Task: estimate the PBEsol result for La1 O8 V2 Y1 (I-4m2, tetragonal).
Answer: average electron effective mass 1.15 m_0

Q: What does LDA give for In2H2I3Br (Fmm2)?
A: The average electron effective mass is 0.26 m_0.

Q: What does optB88-vdW give for As2 Br1 H1 Sr4 (R-3m, rhombohedral)?
A: The average electron effective mass is 0.31 m_0.

Q: What does r2SCAN+D4 give for Ba2 Ca2 Cl1 Sb1 Te2 (I4/mmm, tetragonal) (remark: doubtful)?
A: The average electron effective mass is 0.40 m_0.

Task: estimate the PBEsol+D3(BJ) result for Na5Li3O4 (P-43m).
Answer: average electron effective mass 0.41 m_0

Q: What does r²SCAN give for Be1 Ge1 K2 Te4 (I-4, tetragonal)?
A: The average electron effective mass is 2.86 m_0.

Q: What does vdW-DF3-opt1 give for Ba1 Bi2 Se4 (R-3m, rhombohedral)?
A: The average electron effective mass is 0.18 m_0.

Task: estimate the HSE06 result for P4 Ru1 Sn4 (P1, triclinic).
Answer: average electron effective mass 0.27 m_0

Task: estimate the r²SCAN result for B2 Cd1 O6 Pb1 (R-3, rhombohedral).
Answer: average electron effective mass 0.51 m_0

Q: What does rev-vdW-DF2 give for H1 Hg1 P1 Si1 (P3m1, trigonal)?
A: The average electron effective mass is 0.23 m_0.

Q: What does PBEsol give for Ag1 Al1 O4 Zn2 (I-42m, tetragonal) (remark: doubtful: the gap is so narrow that the bands may be inverted)?
A: The average electron effective mass is 0.21 m_0.

Task: estimate the r2SCAN+SOC result for RbCu3SSe (P3m1).
Answer: average electron effective mass 0.45 m_0

Q: What does HLE16 give for Cs1 H6 Lu1 Ru1 (F-43m, cubic) (remark: doubtful)?
A: The average electron effective mass is 2.17 m_0.

Q: What does r2SCAN+SOC give for Hg1 Na2 Se4 Si1 (I-42m, tetragonal)?
A: The average electron effective mass is 0.28 m_0.

Q: What does r2SCAN+D4 give for P4 Sr1 (P2₁/c, monoclinic)?
A: The average electron effective mass is 0.94 m_0.

Q: What does LDA give for Al1 In1 N3 Sc1 (P-3m1, trigonal)?
A: The average electron effective mass is 0.39 m_0.

Q: What does HLE17 give for ordered Mg₀.₅Hg₀.₅S₀.₇₅Se₀.₂₅ (P3m1, trigonal)?
A: The average electron effective mass is 0.17 m_0.

Task: estimate the GLLB-SC result for Hf2ZrPtS8 (C2/m) (remark: doubtful).
Answer: average electron effective mass 0.44 m_0

Q: What does r²SCAN give for Br6 In2 K1 Lu1 (R3, rhombohedral) (remark: doubtful)?
A: The average electron effective mass is 1.17 m_0.

Q: What does PBEsol give for Au1 Ga1 S2 (R-3m, rhombohedral)?
A: The average electron effective mass is 0.25 m_0.

Q: What does mTASK give for Al1 N5 Sc3 Y1 (I4mm, tetragonal)?
A: The average electron effective mass is 0.28 m_0.

Q: What does PBEsol give for Ac1 Ag2 La1 Se4 (P2/m, monoclinic)?
A: The average electron effective mass is 0.18 m_0.

Q: What does PBEsol give for F4 Sb1 Tl1 (C2, monoclinic)?
A: The average electron effective mass is 0.90 m_0.

Task: estimate the r²SCAN result for Cu2 In2 S2 Se3 Zn1 (Cm, monoclinic) (remark: doubtful: the gap is so narrow that the bands may be inverted).
Answer: average electron effective mass 0.08 m_0